Computed values

LAK on r²SCAN geometries run on amorphous form of InGaZnO4, In atom (neighbours O at 2.02, 2.10, 2.11 and 2.12 Å; nearest metal Ga at 3.15 Å; 2.68 Å from the defect) at interstitial H (charge 0; as H on metal; nearest metals Zn at 1.7 Å, In at 2.1 Å, In at 2.7 Å, In at 3.1 Å and Ga at 3.3 Å) (remark: a learned potential made the glass; the structure isn't a minimum in HSE06; this form is never the stable one in HSE06) finished: spin-up minus spin-down s-electron count in the atomic PAW sphere = -0.004 electrons, n_p↑ − n_p↓ within the atomic PAW sphere = -0.004 electrons, net spin of d character in the atom's projector augmented-wave sphere = -0.001 electrons